Calculated properties

When Ga4Al3Sb4As3 (Imm2, #44) is calculated with PET-OMat-S (machine-learned potential), the softest optical mode frequency at q = 0 (negative if unstable) is 39.04 cm-1.

We ran SevenNet-l3i5 (machine-learned potential) on La3Mg4Sc (P4/mmm, #123) and found that its softest optical mode frequency at q = 0 (negative if unstable) is 42.85 cm-1.